Cu(100), with half a layer of Cl in fourfold hollows (c(2×2)), reaction Cl* + BuSH → SBu* + HCl (BuSH = butanethiol), 1.01 nm² cell by optB88-vdW//r2SCAN+rVV10 (remark: not checked against measurements) → E(adsorbed products) − E(separated reactants) -0.26 eV, ΔE, separated reactants → separated products 0.07 eV, reaction energy from the separated reactants to the separated products, with the surface annealed -0.03 eV, desorption energy of the gaseous by-product 0.33 eV
non-crystalline SiO2 with 4.1 surface OH groups per square nanometer, reaction [C2H3O2]* + Ru(PhEt)(Et-chd) → [C2H3O2]Ru(PhEt)* + Et-chd (Ru(PhEt)(Et-chd) = (1-ethyl-1,4-cyclohexadiene)(ethylbenzene)ruthenium) at a full inhibitor layer of acetic acid (bound by AcOH + OH* → C2H3O2* + H2O; 3.4 per nm²), less one molecule per cell,, slab cell with a surface area of 1.45 nm² by optB88-vdW//r2SCAN+rVV10 (remark: not checked against measurements; one patch of a glass that a learned potential made; the slab has a lower form) → ΔE, separated reactants → separated products 1.96 eV
Ru(0001) with 6.0 Cl per nm² on its terrace, etch step *RuO2 + *Cl → RuO2Cl(g) (the Ru is an adatom, and takes Cl from the terrace), 1.01 nm² cell by rev-vdW-DF2//r2SCAN+rVV10 (remark: not checked against measurements; the open-shell product is less sure) → reaction energy to the separated products 3.85 eV, product desorption energy 3.44 eV, ΔE_des of the volatile product from its most stable adsorbed configuration located 3.87 eV
the reaction Co(iPr-amd)* → Co* + iPr-amd* on Si-terminated CoSi2(111), iPr-amd: N,N'-diisopropylacetamidinate by rev-vdW-DF2 (remark: this method puts whole depositions too far uphill) → ΔE_rxn (species adsorbed separately) 0.33 eV
CHCHCHCHCH* → CHCHCHCHC* + H* on Rh(111) by RPBE//rev-vdW-DF2 (remark: not checked against measurements) → ΔE_rxn (species adsorbed separately) -0.22 eV
BCl3* → BCl2* + Cl* on W(110) by RPBE//rev-vdW-DF2 (remark: not checked against measurements) → ΔE_rxn (species adsorbed separately) -0.81 eV
non-crystalline HfO2 with 6.7 surface OH groups per square nanometer, reaction SiMe3(OMe) → SiMe3* + OMe* (with further changes of bonds; SiMe3(OMe) = methoxytrimethylsilane), slab cell with a surface area of 1.19 nm² by ωB97M-V//r2SCAN+rVV10 (remark: not checked against measurements; one patch of a glass that a learned potential made; other bonds change too) → E(adsorbed products) − E(separated reactants) -1.52 eV
cyclo[C(CHC)CCCHCHCH]* + * → cyclo[C(CC)CCCHCHCH]* + H* over Mo(321) by optB88-vdW//rev-vdW-DF2 (remark: not checked against measurements) → ΔE_rxn (species adsorbed separately) -0.20 eV
the reaction CH2N* → CH2* + N* on Co(0001) by rev-vdW-DF2 (remark: not checked against measurements) → ΔE_rxn (species adsorbed separately) 0.14 eV
reaction Ir(CH2CHCCH2)(Cp)* → Ir(Cp)* + CH2CHCCH2* on Ir(111) by optB88-vdW//rev-vdW-DF2 (remark: this method puts whole depositions too far uphill) → ΔE_rxn (species adsorbed separately) -0.28 eV
loss of one H atom from adsorbed SiHI2 to the surface, forming SiI2* and H*, on Si-terminated TiSi2 (C54) (111) by optB88-vdW//rev-vdW-DF2 (remark: not checked against measurements) → ΔE_rxn (species adsorbed separately) -0.06 eV
the reaction CH2OH* → HCHO* + H* on Al/Sc-terminated Al3Sc(111) by r2SCAN+rVV10//rev-vdW-DF2 (remark: not checked against measurements) → ΔE_rxn (species adsorbed separately) -1.21 eV